Calculated properties

wurtzite SiGe (P63mc, hexagonal), at 3 GPa | GFN1-xTB (tight binding) | calculated direct gap Eg,dir: 1.155 eV
Rb2HgZnF6 (Fm-3m) | PBEsol | ν_VRH: 0.350 | longitudinal acoustic velocity (polycrystalline average): 4.159 km/s | transverse wave speed cT in a polycrystalline solid: 1.995 km/s | elastic-constant Debye temperature TD: 264.6 K